Relaxed structures from a DFT study of a Ga vacancy near the interface of pseudomorphic Al0.5Ga0.5N on GaN(0001)

They can include metastable forms and reference structures, such as a clean host or a free molecule. Learned potentials proposed many of the starting structures, and made any amorphous part.

A periodic cell (Al40Ga119N160, charge +3), relaxed in HSE06:
319
Lattice="12.7344 0 0 0 11.0283 0 0 0 25.6158" pbc="T T T"
N 0.004 1.84 0.732
N 3.183 1.84 0.694
N 6.372 1.842 0.738
N 9.553 1.838 0.689
N 1.594 4.595 0.694
N 4.78 4.598 0.743
N 7.96 4.594 0.693
N 11.149 4.598 0.732
N 0.001 7.353 0.689
N 3.189 7.356 0.739
N 6.366 7.353 0.693
N 9.558 7.354 0.733
N 1.596 10.112 0.734
N 4.774 10.11 0.688
N 7.964 10.112 0.733
N 11.145 10.11 0.69
Ga 1.596 0.922 1.344
Ga 4.773 0.917 1.327
Ga 7.97 0.923 1.342
Ga 11.142 0.917 1.333
Ga 0.006 3.678 1.343
Ga 3.182 3.675 1.335
Ga 6.376 3.68 1.348
Ga 9.553 3.674 1.328
Ga 1.588 6.434 1.329
Ga 4.783 6.439 1.349
Ga 7.96 6.434 1.326
Ga 11.153 6.437 1.345
Ga 3.19 9.198 1.347
Ga 6.365 9.193 1.328
Ga 9.56 9.195 1.342
Ga 12.733 9.188 1.333
N 1.597 0.924 3.312
N 4.779 0.92 3.301
N 7.971 0.925 3.31
N 11.152 0.922 3.306
N 0.01 3.678 3.311
N 3.192 3.68 3.319
N 6.378 3.681 3.327
N 9.564 3.679 3.301
N 1.596 6.437 3.302
N 4.784 6.441 3.329
N 7.969 6.439 3.299
N 11.157 6.436 3.314
N 0.007 9.191 3.307
N 3.19 9.2 3.317
N 6.371 9.2 3.302
N 9.562 9.196 3.309
Ga 0.007 1.842 3.931
Ga 3.189 1.833 3.914
Ga 6.374 1.83 3.912
Ga 9.563 1.842 3.923
Ga 1.591 4.604 3.915
Ga 4.785 4.601 3.918
Ga 7.983 4.605 3.911
Ga 11.156 4.598 3.926
Ga 0.01 7.358 3.932
Ga 3.179 7.363 3.916
Ga 6.386 7.367 3.911
Ga 9.565 7.358 3.918
Ga 1.593 10.117 3.929
Ga 4.782 10.116 3.929
Ga 7.97 10.113 3.918
Ga 11.153 10.113 3.927
N 0.015 1.847 5.914
N 3.189 1.835 5.893
N 6.374 1.828 5.898
N 9.565 1.844 5.897
N 1.595 4.605 5.893
N 7.994 4.608 5.889
N 11.168 4.599 5.905
N 0.022 7.354 5.911
N 3.178 7.368 5.902
N 6.393 7.376 5.89
N 9.571 7.357 5.892
N 1.597 10.125 5.91
N 4.782 10.126 5.91
N 7.974 10.114 5.893
N 11.158 10.112 5.899
N 4.794 4.607 5.951
Ga 3.16 3.663 6.445
Ga 6.43 3.66 6.444
Ga 4.79 6.496 6.446
Ga 1.6 0.928 6.535
Ga 4.772 0.932 6.527
Ga 7.981 0.918 6.505
Ga 11.155 0.919 6.514
Ga 0.017 3.681 6.534
Ga 9.584 3.679 6.511
Ga 1.599 6.428 6.531
Ga 7.984 6.448 6.502
Ga 11.159 6.439 6.517
Ga 0.011 9.193 6.522
Ga 3.186 9.211 6.516
Ga 6.381 9.216 6.51
Ga 9.567 9.194 6.509
N 7.967 0.929 8.482
N 11.153 0.916 8.483
N 1.623 0.953 8.532
N 4.753 0.962 8.528
N 0.054 3.684 8.53
N 3.209 3.689 8.46
N 6.417 3.678 8.477
N 9.584 3.683 8.486
N 1.621 6.396 8.532
N 7.975 6.448 8.478
N 11.166 6.436 8.49
N 4.796 6.476 8.48
N 0.022 9.186 8.496
N 3.191 9.203 8.494
N 6.365 9.219 8.487
N 9.561 9.193 8.481
Ga 4.814 4.617 8.621
Ga 6.38 1.834 9.086
Ga 9.567 1.84 9.1
Ga 12.729 1.834 9.121
Ga 8.008 4.618 9.079
Ga 11.179 4.602 9.11
Ga 0.024 7.345 9.118
Ga 3.184 7.372 9.091
Ga 6.403 7.385 9.08
Ga 9.577 7.359 9.105
Ga 1.597 10.127 9.113
Ga 4.772 10.138 9.111
Ga 7.977 10.116 9.092
Ga 11.156 10.104 9.107
Ga 3.182 1.911 9.161
Ga 1.659 4.562 9.162
N 7.992 4.621 11.049
N 6.35 1.845 11.056
N 9.543 1.84 11.066
N 12.682 1.81 11.078
N 11.209 4.589 11.076
N 0.074 7.289 11.082
N 9.57 7.336 11.071
N 3.182 7.363 11.062
N 6.391 7.385 11.051
N 7.968 10.105 11.06
N 11.154 10.076 11.069
N 1.589 10.155 11.078
N 4.742 10.202 11.081
N 3.074 2.158 11.244
N 1.824 4.346 11.246
Ga 7.989 0.885 11.706
Ga 11.116 0.879 11.723
Ga 1.523 0.958 11.744
Ga 0.016 3.605 11.744
Ga 9.63 3.668 11.717
Ga 11.173 6.427 11.713
Ga 7.985 6.455 11.731
Ga 0.013 9.164 11.719
Ga 9.564 9.172 11.707
Ga 3.155 9.262 11.716
Ga 6.367 9.278 11.718
Ga 4.733 1.026 11.752
Ga 6.694 3.513 11.799
N 3.04 3.592 11.785
Ga 1.658 6.365 11.754
Ga 4.789 6.803 11.804
N 3.043 3.594 13.343
N 7.961 0.931 13.646
N 6.377 3.687 13.631
N 4.79 6.44 13.633
N 1.569 0.902 13.667
N 4.72 0.902 13.677
N 11.078 0.881 13.679
N 9.491 3.652 13.667
N 12.711 3.662 13.668
N 1.555 6.394 13.68
N 7.916 6.413 13.675
N 11.16 6.437 13.656
N 12.688 9.149 13.674
N 3.198 9.193 13.651
N 6.315 9.166 13.666
N 9.562 9.197 13.651
Al 3.127 1.791 14.212
Al 1.524 4.572 14.212
Ga 4.718 4.563 14.171
Ga 6.348 1.803 14.31
Al 9.528 1.826 14.276
Ga 12.688 1.812 14.31
Al 7.959 4.609 14.29
Ga 11.114 4.591 14.3
Al 12.712 7.338 14.274
Ga 3.144 7.355 14.312
Al 6.379 7.353 14.289
Ga 9.552 7.352 14.294
Ga 1.561 10.084 14.3
Al 4.753 10.097 14.275
Ga 7.954 10.1 14.294
Al 11.123 10.091 14.275
N 3.127 1.83 16.098
N 1.557 4.55 16.098
N 4.763 4.589 16.127
N 0.003 1.839 16.24
N 6.377 1.847 16.229
N 9.497 1.811 16.157
N 7.905 4.569 16.155
N 11.152 4.602 16.236
N 6.317 7.324 16.154
N 12.691 7.318 16.156
N 3.198 7.359 16.23
N 9.564 7.359 16.234
N 1.607 10.114 16.235
N 4.724 10.086 16.152
N 7.97 10.117 16.232
N 11.096 10.076 16.159
Al 1.579 0.916 16.799
Ga 4.736 0.912 16.805
Al 7.951 0.913 16.818
Ga 11.11 0.897 16.825
Ga 3.153 3.659 16.802
Al 6.346 3.674 16.789
Ga 9.524 3.658 16.825
Al 12.725 3.666 16.799
Ga 1.565 6.405 16.806
Al 4.763 6.417 16.789
Ga 7.938 6.422 16.825
Al 11.134 6.427 16.817
Al 3.175 9.188 16.818
Ga 6.339 9.181 16.823
Al 9.543 9.184 16.817
Ga 12.709 9.171 16.823
N 1.619 0.934 18.683
N 4.725 0.897 18.749
N 7.977 0.933 18.697
N 0.027 3.692 18.683
N 3.141 3.651 18.743
N 6.378 3.695 18.673
N 4.798 6.434 18.672
N 11.165 6.447 18.698
N 3.207 9.2 18.696
N 9.571 9.204 18.699
N 11.097 0.893 18.768
N 9.504 3.651 18.766
N 1.55 6.4 18.75
N 7.915 6.409 18.764
N 6.321 9.164 18.763
N 12.692 9.164 18.766
Ga -0.001 1.837 19.34
Al 3.164 1.829 19.341
Ga 6.359 1.84 19.34
Al 9.532 1.828 19.348
Al 1.575 4.583 19.341
Ga 4.77 4.592 19.347
Al 7.936 4.585 19.34
Ga 11.141 4.593 19.345
Ga 3.182 7.345 19.339
Al 6.346 7.339 19.34
Al 12.719 7.34 19.343
Ga 1.59 10.109 19.344
Al 4.756 10.101 19.343
Al 11.125 10.098 19.348
Ga 9.549 7.351 19.351
Ga 7.955 10.107 19.35
N 3.142 1.816 21.226
N 9.508 1.813 21.232
N 1.552 4.569 21.226
N 7.913 4.569 21.227
N 6.322 7.326 21.226
N 12.696 7.326 21.229
N 4.733 10.088 21.228
N 11.101 10.084 21.232
N 0.025 1.852 21.294
N 6.388 1.854 21.293
N 4.797 4.608 21.296
N 11.167 4.607 21.297
N 3.208 7.363 21.292
N 9.573 7.364 21.302
N 1.616 10.124 21.297
N 7.981 10.122 21.301
Al 1.591 0.919 21.873
Ga 4.758 0.911 21.873
Al 7.956 0.919 21.873
Ga 11.127 0.909 21.872
Al 0 3.675 21.872
Ga 3.166 3.666 21.876
Al 6.365 3.676 21.875
Ga 9.533 3.667 21.872
Ga 1.577 6.422 21.873
Al 4.773 6.432 21.875
Ga 7.94 6.422 21.872
Al 11.143 6.432 21.872
Al 3.183 9.189 21.87
Ga 6.349 9.18 21.872
Al 9.55 9.19 21.875
Ga 12.719 9.18 21.872
N 1.625 0.938 23.767
N 4.739 0.899 23.83
N 7.99 0.939 23.767
N 11.107 0.898 23.828
N 0.034 3.695 23.767
N 3.149 3.656 23.832
N 6.398 3.696 23.769
N 9.514 3.656 23.829
N 1.558 6.412 23.831
N 7.922 6.412 23.83
N 4.808 6.451 23.769
N 11.177 6.452 23.766
N 3.216 9.208 23.765
N 6.33 9.168 23.829
N 9.584 9.21 23.769
N 12.699 9.169 23.828
Ga 0.003 1.84 24.391
Al 3.178 1.835 24.404
Ga 6.37 1.841 24.394
Al 9.546 1.835 24.4
Al 1.587 4.592 24.404
Ga 4.779 4.597 24.397
Al 7.954 4.592 24.403
Ga 11.147 4.598 24.391
Al 6.361 7.349 24.403
Al 12.729 7.35 24.401
Ga 3.187 7.355 24.395
Ga 9.556 7.354 24.391
Ga 1.595 10.111 24.392
Al 4.769 10.105 24.4
Ga 7.962 10.111 24.391
Al 11.139 10.106 24.401

A periodic cell (Al40Ga119N160, charge +3), relaxed in HSE06:
319
Lattice="12.7344 0 0 0 11.0283 0 0 0 25.6158" pbc="T T T"
N 0.004 1.84 0.732
N 3.183 1.84 0.693
N 6.372 1.842 0.737
N 9.553 1.838 0.688
N 1.594 4.595 0.693
N 4.781 4.599 0.743
N 7.96 4.594 0.693
N 11.149 4.598 0.732
N 0.001 7.353 0.688
N 3.189 7.356 0.739
N 6.367 7.353 0.693
N 9.558 7.354 0.732
N 1.596 10.112 0.734
N 4.774 10.11 0.688
N 7.964 10.112 0.732
N 11.145 10.11 0.689
Ga 1.596 0.922 1.344
Ga 4.773 0.917 1.327
Ga 7.97 0.923 1.341
Ga 11.143 0.917 1.332
Ga 0.007 3.678 1.343
Ga 3.182 3.675 1.334
Ga 6.377 3.68 1.347
Ga 9.554 3.674 1.328
Ga 1.588 6.434 1.328
Ga 4.783 6.439 1.348
Ga 7.96 6.434 1.326
Ga 11.153 6.437 1.345
Ga -0.001 9.188 1.333
Ga 3.19 9.198 1.346
Ga 6.365 9.193 1.328
Ga 9.56 9.195 1.342
N 1.597 0.924 3.311
N 4.779 0.92 3.3
N 7.971 0.925 3.309
N 11.152 0.922 3.306
N 0.01 3.678 3.31
N 3.192 3.681 3.319
N 6.378 3.681 3.327
N 9.564 3.679 3.301
N 1.596 6.437 3.302
N 4.784 6.441 3.328
N 7.969 6.439 3.299
N 11.157 6.436 3.313
N 0.008 9.191 3.307
N 3.19 9.2 3.317
N 6.371 9.2 3.301
N 9.562 9.196 3.308
Ga 0.007 1.842 3.931
Ga 3.189 1.833 3.914
Ga 6.374 1.83 3.912
Ga 9.564 1.842 3.923
Ga 1.591 4.604 3.914
Ga 4.785 4.601 3.918
Ga 7.983 4.605 3.91
Ga 11.156 4.598 3.925
Ga 0.01 7.358 3.932
Ga 3.179 7.363 3.916
Ga 6.386 7.367 3.911
Ga 9.565 7.358 3.918
Ga 1.594 10.117 3.929
Ga 4.782 10.117 3.928
Ga 7.97 10.113 3.917
Ga 11.153 10.113 3.926
N 0.015 1.847 5.914
N 3.189 1.835 5.892
N 6.374 1.828 5.897
N 9.565 1.845 5.896
N 1.595 4.605 5.892
N 7.994 4.608 5.889
N 11.169 4.599 5.905
N 0.022 7.354 5.91
N 3.178 7.368 5.902
N 6.393 7.376 5.89
N 9.571 7.357 5.891
N 1.597 10.125 5.91
N 4.782 10.126 5.909
N 7.974 10.115 5.893
N 11.158 10.112 5.898
N 4.795 4.607 5.95
Ga 3.161 3.663 6.444
Ga 6.43 3.66 6.443
Ga 4.79 6.496 6.445
Ga 1.6 0.928 6.534
Ga 4.773 0.932 6.526
Ga 7.981 0.918 6.505
Ga 11.155 0.919 6.514
Ga 0.017 3.682 6.534
Ga 9.584 3.679 6.51
Ga 1.6 6.428 6.531
Ga 7.984 6.448 6.501
Ga 11.159 6.439 6.516
Ga 0.011 9.193 6.522
Ga 3.186 9.211 6.516
Ga 6.381 9.216 6.51
Ga 9.567 9.194 6.508
N 7.967 0.929 8.481
N 11.153 0.916 8.483
N 1.624 0.953 8.531
N 4.753 0.962 8.528
N 0.055 3.684 8.53
N 3.21 3.69 8.459
N 6.417 3.678 8.477
N 9.585 3.683 8.486
N 1.621 6.396 8.531
N 7.975 6.448 8.477
N 11.166 6.436 8.49
N 4.796 6.476 8.48
N 0.022 9.186 8.496
N 3.191 9.203 8.493
N 6.365 9.219 8.487
N 9.561 9.193 8.48
Ga 4.814 4.617 8.621
Ga 6.38 1.834 9.085
Ga 9.568 1.84 9.1
Ga 12.729 1.834 9.121
Ga 8.008 4.618 9.079
Ga 11.179 4.602 9.11
Ga 0.024 7.345 9.117
Ga 3.184 7.372 9.091
Ga 6.404 7.386 9.079
Ga 9.577 7.359 9.104
Ga 1.597 10.127 9.112
Ga 4.772 10.138 9.11
Ga 7.977 10.116 9.091
Ga 11.156 10.104 9.106
Ga 3.182 1.911 9.16
Ga 1.659 4.562 9.162
N 7.992 4.621 11.049
N 6.35 1.845 11.056
N 9.544 1.841 11.066
N 12.682 1.81 11.077
N 11.209 4.589 11.076
N 0.074 7.29 11.082
N 9.57 7.336 11.071
N 3.182 7.363 11.061
N 6.391 7.385 11.051
N 7.968 10.106 11.06
N 11.155 10.076 11.068
N 1.589 10.155 11.077
N 4.742 10.202 11.08
N 3.074 2.158 11.244
N 1.824 4.346 11.245
Ga 7.989 0.885 11.705
Ga 11.116 0.879 11.722
Ga 1.524 0.958 11.744
Ga 0.016 3.605 11.744
Ga 9.63 3.668 11.717
Ga 11.173 6.427 11.713
Ga 7.985 6.455 11.731
Ga 0.013 9.165 11.719
Ga 9.564 9.172 11.706
Ga 3.155 9.262 11.715
Ga 6.367 9.278 11.717
Ga 4.733 1.026 11.751
Ga 6.695 3.513 11.799
N 3.04 3.593 11.785
Ga 1.658 6.365 11.753
Ga 4.789 6.803 11.803
N 3.043 3.594 13.343
N 7.961 0.931 13.645
N 6.378 3.687 13.63
N 4.79 6.441 13.633
N 1.569 0.902 13.667
N 4.72 0.902 13.677
N 11.078 0.881 13.679
N 9.492 3.652 13.667
N 12.711 3.662 13.668
N 1.555 6.394 13.68
N 7.917 6.413 13.674
N 11.16 6.437 13.655
N 12.688 9.149 13.674
N 3.198 9.193 13.651
N 6.315 9.166 13.666
N 9.562 9.197 13.651
Al 3.127 1.791 14.211
Al 1.524 4.572 14.211
Ga 4.719 4.563 14.17
Ga 6.348 1.803 14.31
Al 9.529 1.826 14.276
Ga 12.689 1.812 14.309
Al 7.959 4.609 14.289
Ga 11.114 4.591 14.299
Al 12.712 7.338 14.274
Ga 3.144 7.355 14.312
Al 6.38 7.353 14.289
Ga 9.552 7.352 14.294
Ga 1.562 10.084 14.3
Al 4.754 10.097 14.274
Ga 7.954 10.1 14.293
Al 11.123 10.091 14.274
N 3.127 1.83 16.097
N 1.557 4.55 16.098
N 4.763 4.589 16.126
N 0.004 1.839 16.239
N 6.377 1.847 16.228
N 9.497 1.811 16.157
N 7.905 4.569 16.155
N 11.152 4.602 16.236
N 6.317 7.324 16.154
N 12.691 7.318 16.155
N 3.198 7.359 16.23
N 9.564 7.359 16.234
N 1.607 10.114 16.235
N 4.725 10.086 16.152
N 7.97 10.117 16.231
N 11.096 10.076 16.158
Al 1.579 0.916 16.799
Ga 4.737 0.912 16.805
Al 7.951 0.913 16.818
Ga 11.11 0.898 16.825
Ga 3.153 3.659 16.801
Al 6.346 3.674 16.789
Ga 9.525 3.658 16.825
Al 12.726 3.666 16.799
Ga 1.566 6.405 16.805
Al 4.763 6.417 16.788
Ga 7.938 6.422 16.825
Al 11.134 6.427 16.816
Al 3.175 9.188 16.817
Ga 6.339 9.181 16.822
Al 9.543 9.184 16.816
Ga 12.709 9.171 16.823
N 1.62 0.934 18.683
N 4.726 0.897 18.749
N 7.977 0.933 18.697
N 0.027 3.692 18.683
N 3.141 3.651 18.742
N 6.379 3.695 18.672
N 1.55 6.401 18.75
N 4.798 6.434 18.672
N 11.165 6.447 18.697
N 3.208 9.2 18.695
N 9.571 9.204 18.698
N 11.098 0.893 18.767
N 9.504 3.651 18.765
N 7.915 6.409 18.764
N 6.321 9.164 18.763
N 12.693 9.164 18.766
Ga -0.001 1.837 19.34
Al 3.165 1.829 19.341
Ga 6.359 1.84 19.339
Al 9.532 1.828 19.348
Al 1.575 4.583 19.341
Ga 4.77 4.592 19.346
Al 7.936 4.585 19.34
Ga 11.142 4.593 19.344
Ga 3.183 7.345 19.338
Al 6.346 7.339 19.339
Al 12.72 7.34 19.342
Ga 1.59 10.109 19.344
Al 4.756 10.101 19.342
Ga 7.955 10.107 19.35
Al 11.125 10.098 19.347
Ga 9.549 7.351 19.35
N 3.142 1.816 21.226
N 9.508 1.814 21.232
N 1.552 4.569 21.226
N 7.913 4.569 21.226
N 6.322 7.326 21.226
N 12.696 7.326 21.228
N 4.734 10.088 21.227
N 11.101 10.084 21.232
N 0.025 1.852 21.294
N 6.388 1.854 21.293
N 4.797 4.608 21.296
N 11.167 4.607 21.297
N 3.208 7.363 21.292
N 9.573 7.364 21.301
N 1.616 10.124 21.296
N 7.981 10.122 21.301
Al 1.591 0.919 21.872
Ga 4.758 0.911 21.872
Al 7.956 0.919 21.873
Ga 11.127 0.909 21.871
Al 0 3.675 21.872
Ga 3.166 3.666 21.875
Al 6.365 3.676 21.875
Ga 9.533 3.667 21.871
Ga 1.577 6.422 21.872
Al 4.774 6.432 21.875
Ga 7.94 6.423 21.872
Al 11.143 6.432 21.872
Al 3.183 9.189 21.87
Ga 6.349 9.18 21.871
Al 9.55 9.19 21.875
Ga 12.719 9.18 21.871
N 1.626 0.938 23.766
N 4.739 0.899 23.83
N 7.99 0.939 23.767
N 11.107 0.898 23.828
N 0.035 3.695 23.766
N 3.149 3.656 23.832
N 6.399 3.696 23.769
N 9.514 3.656 23.829
N 1.558 6.412 23.83
N 7.922 6.412 23.83
N 4.808 6.451 23.769
N 11.177 6.452 23.765
N 3.216 9.208 23.765
N 6.33 9.168 23.829
N 9.584 9.21 23.768
N 12.7 9.169 23.828
Ga 0.004 1.84 24.391
Al 3.178 1.835 24.403
Ga 6.371 1.841 24.394
Al 9.546 1.835 24.4
Al 1.587 4.592 24.403
Ga 4.779 4.597 24.397
Al 7.954 4.592 24.402
Ga 11.147 4.598 24.39
Al 6.362 7.349 24.403
Al 12.73 7.35 24.4
Ga 3.188 7.355 24.394
Ga 9.556 7.354 24.39
Ga 1.596 10.111 24.391
Al 4.769 10.106 24.399
Ga 7.963 10.111 24.39
Al 11.139 10.107 24.401

A periodic cell (Al40Ga119N160, charge +2, net moment 1 μB), relaxed in HSE06:
319
Lattice="12.7344 0 0 0 11.0283 0 0 0 25.6158" pbc="T T T"
N 3.174 1.841 0.691
N 6.359 1.843 0.736
N 9.54 1.84 0.688
N 12.73 1.843 0.733
N 1.581 4.598 0.691
N 4.768 4.6 0.736
N 7.946 4.597 0.689
N 11.135 4.6 0.732
N 3.178 7.358 0.736
N 6.354 7.354 0.691
N 9.542 7.356 0.732
N 12.724 7.356 0.688
N 1.587 10.115 0.734
N 4.764 10.112 0.692
N 7.95 10.114 0.734
N 11.133 10.112 0.687
Ga 4.761 0.92 1.341
Ga 11.129 0.921 1.335
Ga 3.169 3.677 1.339
Ga 9.534 3.677 1.335
Ga 12.728 3.682 1.349
Ga 1.578 6.436 1.336
Ga 7.943 6.434 1.337
Ga 11.137 6.441 1.347
Ga 6.352 9.19 1.339
Ga 9.546 9.197 1.347
Ga 12.722 9.193 1.335
Ga 1.589 0.927 1.352
Ga 7.954 0.925 1.351
Ga 6.361 3.682 1.354
Ga 4.77 6.439 1.354
Ga 3.18 9.197 1.355
N 1.581 0.93 3.318
N 4.756 0.926 3.315
N 7.942 0.927 3.317
N 11.127 0.928 3.305
N 3.163 3.683 3.311
N 6.347 3.683 3.321
N 9.527 3.683 3.305
N 12.717 3.684 3.313
N 1.574 6.443 3.307
N 4.758 6.438 3.321
N 7.935 6.438 3.308
N 11.127 6.443 3.31
N 3.171 9.199 3.323
N 6.346 9.194 3.311
N 9.536 9.2 3.309
N 12.72 9.201 3.305
Ga 3.169 1.849 3.941
Ga 6.349 1.844 3.94
Ga 9.535 1.846 3.931
Ga 12.719 1.845 3.933
Ga 1.571 4.606 3.927
Ga 4.754 4.6 3.938
Ga 7.937 4.602 3.937
Ga 11.12 4.604 3.925
Ga 3.166 7.358 3.938
Ga 6.347 7.358 3.941
Ga 9.529 7.36 3.926
Ga 12.716 7.365 3.93
Ga 1.576 10.12 3.936
Ga 4.761 10.119 3.944
Ga 7.941 10.114 3.93
Ga 11.127 10.118 3.93
N 6.342 1.847 5.92
N 9.53 1.847 5.899
N 3.165 1.862 5.923
N 12.721 1.85 5.911
N 1.557 4.614 5.899
N 4.739 4.598 5.921
N 7.921 4.601 5.911
N 11.111 4.607 5.896
N 3.162 7.359 5.917
N 6.332 7.356 5.916
N 9.519 7.362 5.894
N 12.709 7.371 5.899
N 1.576 10.131 5.912
N 4.754 10.127 5.92
N 7.933 10.114 5.901
N 11.121 10.123 5.897
Ga 1.579 0.939 6.537
Ga 4.75 0.935 6.541
Ga 7.941 0.922 6.52
Ga 11.123 0.931 6.517
Ga 3.133 3.701 6.522
Ga 6.332 3.684 6.537
Ga 9.519 3.684 6.516
Ga 12.701 3.694 6.513
Ga 1.558 6.449 6.517
Ga 4.747 6.431 6.54
Ga 7.932 6.443 6.523
Ga 11.112 6.449 6.51
Ga 3.162 9.201 6.528
Ga 6.345 9.196 6.529
Ga 9.53 9.2 6.517
Ga 12.714 9.211 6.519
N 7.941 0.918 8.489
N 11.132 0.94 8.484
N 1.605 0.963 8.541
N 4.734 0.951 8.54
N 3.081 3.728 8.532
N 6.301 3.681 8.538
N 9.503 3.685 8.482
N 12.685 3.701 8.491
N 4.733 6.396 8.545
N 7.922 6.44 8.491
N 1.545 6.458 8.493
N 11.107 6.457 8.476
N 3.161 9.195 8.502
N 6.335 9.186 8.502
N 9.533 9.204 8.485
N 12.723 9.229 8.486
Ga 6.364 1.83 9.123
Ga 9.535 1.847 9.104
Ga 3.176 1.923 9.127
Ga 12.713 1.863 9.105
Ga 4.687 4.554 9.127
Ga 7.92 4.606 9.111
Ga 11.083 4.622 9.096
Ga 6.331 7.342 9.122
Ga 3.145 7.357 9.111
Ga 9.515 7.367 9.107
Ga 12.687 7.393 9.096
Ga 1.581 10.137 9.12
Ga 4.75 10.116 9.116
Ga 7.938 10.104 9.113
Ga 11.123 10.131 9.108
Ga 1.488 4.652 9.159
N 6.403 1.8 11.084
N 9.561 1.844 11.065
N 0.036 1.919 11.066
N 7.912 4.59 11.074
N 11.101 4.626 11.056
N 3.119 7.301 11.075
N 6.286 7.277 11.087
N 9.505 7.358 11.07
N 12.7 7.399 11.053
N 4.749 10.112 11.078
N 7.936 10.077 11.077
N 11.146 10.143 11.069
N 1.619 10.196 11.087
N 3.328 2.171 11.275
N 4.538 4.299 11.284
Ga 0.03 3.794 11.618
Ga 1.498 6.364 11.634
Ga 8.002 0.882 11.71
Ga 1.585 1.01 11.745
Ga 11.159 0.952 11.709
Ga 6.418 3.592 11.748
Ga 9.541 3.675 11.71
Ga 7.929 6.425 11.723
Ga 11.109 6.464 11.687
Ga 0.002 9.232 11.709
Ga 3.16 9.182 11.711
Ga 6.346 9.151 11.717
Ga 9.554 9.195 11.701
Ga 4.868 0.884 11.759
Ga 4.678 6.397 11.752
N 3.575 3.437 11.88
N 3.319 3.561 13.304
N 0.066 3.696 13.578
N 1.571 6.392 13.609
N 11.18 6.45 13.634
N 9.599 9.201 13.65
N 1.645 0.933 13.657
N 4.801 0.856 13.687
N 8.022 0.915 13.655
N 11.141 0.904 13.667
N 9.547 3.65 13.67
N 6.452 3.657 13.668
N 4.809 6.428 13.664
N 7.938 6.401 13.68
N 6.351 9.145 13.674
N 3.224 9.187 13.651
N 12.722 9.171 13.666
Al 3.234 1.756 14.216
Al 1.585 4.602 14.16
Ga 4.868 4.588 14.247
Al 0.002 7.346 14.238
Ga 0.016 1.846 14.263
Ga 6.42 1.804 14.309
Al 9.576 1.829 14.266
Al 8.003 4.588 14.277
Ga 11.166 4.6 14.253
Ga 3.181 7.339 14.272
Al 6.387 7.337 14.271
Ga 9.565 7.35 14.278
Ga 1.604 10.093 14.28
Al 4.797 10.063 14.277
Ga 7.981 10.09 14.284
Al 11.157 10.106 14.26
N 3.18 1.827 16.093
N 1.615 4.546 16.05
N 12.727 7.319 16.128
N 11.129 10.083 16.148
N 6.42 1.838 16.24
N 9.54 1.81 16.153
N 0.05 1.853 16.205
N 4.816 4.587 16.181
N 7.95 4.566 16.158
N 11.204 4.602 16.203
N 6.348 7.318 16.154
N 3.222 7.354 16.212
N 9.597 7.359 16.225
N 1.64 10.121 16.221
N 4.757 10.075 16.157
N 8.002 10.112 16.231
Al 1.618 0.921 16.779
Ga 4.786 0.9 16.803
Al 7.992 0.906 16.812
Ga 11.155 0.905 16.804
Al 0.037 3.672 16.77
Ga 3.199 3.656 16.796
Al 6.399 3.664 16.8
Ga 9.571 3.66 16.806
Ga 1.6 6.407 16.78
Al 4.793 6.424 16.789
Ga 7.969 6.419 16.813
Al 11.168 6.428 16.79
Ga 0.007 9.174 16.801
Al 3.201 9.182 16.802
Ga 6.375 9.171 16.816
Al 9.575 9.184 16.803
N 1.646 0.936 18.668
N 4.753 0.894 18.75
N 8.009 0.931 18.696
N 3.166 3.65 18.738
N 0.059 3.694 18.66
N 6.412 3.69 18.684
N 1.573 6.397 18.732
N 4.82 6.438 18.676
N 11.191 6.446 18.678
N 3.229 9.198 18.686
N 9.599 9.204 18.69
N 11.131 0.896 18.754
N 9.538 3.652 18.755
N 7.94 6.409 18.76
N 6.347 9.163 18.762
N 12.718 9.163 18.75
Ga 0.027 1.841 19.326
Al 3.19 1.828 19.334
Ga 6.388 1.836 19.337
Al 9.562 1.829 19.337
Al 1.6 4.584 19.331
Ga 4.797 4.592 19.339
Al 7.968 4.585 19.334
Ga 11.171 4.595 19.329
Al 0.008 7.339 19.327
Ga 3.202 7.345 19.33
Al 6.371 7.339 19.335
Ga 9.574 7.35 19.337
Ga 1.613 10.11 19.331
Al 4.779 10.097 19.335
Ga 7.981 10.105 19.343
Al 11.151 10.1 19.334
N 3.155 1.816 21.22
N 9.524 1.814 21.225
N 1.566 4.571 21.218
N 7.931 4.57 21.223
N 6.336 7.326 21.224
N 12.709 7.327 21.216
N 4.746 10.086 21.223
N 11.116 10.086 21.223
N 0.04 1.855 21.284
N 6.403 1.852 21.292
N 4.811 4.608 21.291
N 11.184 4.609 21.286
N 3.219 7.364 21.286
N 9.589 7.365 21.293
N 1.629 10.126 21.287
N 7.995 10.122 21.297
Al 1.603 0.92 21.867
Ga 4.771 0.91 21.869
Al 7.971 0.919 21.869
Ga 11.141 0.911 21.865
Al 0.013 3.676 21.867
Ga 3.179 3.666 21.87
Al 6.379 3.675 21.869
Ga 9.549 3.667 21.866
Ga 1.588 6.423 21.867
Al 4.785 6.433 21.869
Ga 7.954 6.423 21.867
Al 11.156 6.433 21.866
Al 3.193 9.19 21.866
Ga 6.361 9.18 21.869
Al 9.563 9.19 21.869
Ga 12.731 9.181 21.864
N 1.627 0.94 23.762
N 4.74 0.9 23.827
N 7.992 0.94 23.764
N 11.11 0.901 23.824
N 0.035 3.696 23.762
N 3.149 3.656 23.827
N 6.4 3.696 23.764
N 9.516 3.658 23.824
N 1.558 6.413 23.825
N 7.923 6.414 23.825
N 4.808 6.453 23.764
N 11.178 6.453 23.761
N 3.217 9.21 23.762
N 6.331 9.17 23.827
N 9.585 9.211 23.764
N 12.701 9.171 23.823
Ga 0.005 1.841 24.392
Al 3.178 1.836 24.404
Ga 6.371 1.841 24.395
Al 9.546 1.837 24.401
Al 1.586 4.594 24.403
Ga 4.779 4.598 24.395
Al 7.953 4.593 24.402
Ga 11.147 4.599 24.392
Ga 3.187 7.356 24.395
Al 6.361 7.35 24.403
Ga 9.554 7.355 24.391
Al 12.729 7.351 24.401
Ga 1.597 10.113 24.393
Al 4.769 10.107 24.404
Ga 7.962 10.113 24.393
Al 11.138 10.108 24.4
